Formula, Case, Theory, Remark, Result
dissociation of adsorbed Ta(NH2)(HI)I2 to adsorbed Ta(NH2)I2 and HI on N-terminated ε-TaN(10-11), -, harmonic transition-state theory on rev-vdW-DF2, this method missed its lab check on barriers; the saddle is mainly another motion than the bond's breaking; further bonds break past the saddle, "log10(k1/s⁻¹), forward step, T = 200 °C 12.2; log10(k1/s⁻¹), forward step, T = 300 °C 12.3; log10(k1/s⁻¹), forward step, T = 400 °C 12.4; log10(k_rev/s⁻¹) at 300 °C, per site at unit coverages 6.6"
"Ru(0001), with a quarter layer of O in hcp hollows (2×2)", "surface Ru atom (bonded to O and 9 Ru, and to Br of the adsorbate; 1.2 Å below the adsorbate-free surface's top heavy atom; one of 3 alike) beside intact adsorbed HfBr4, coverage 0.99 per nm²", r2SCAN on r2SCAN+rVV10 geometries, "partly dissociated, with a bond stretched by over 18%; a bond of the surface opens", "initial-state Bader charge of Ru (no core hole) 0.29 e; Q_Bader of Ru (final state, incl. core-hole charge) -0.03 e; max–min spread in initial-state Ru 3d5/2 chemical shifts among like atoms 0.09 eV"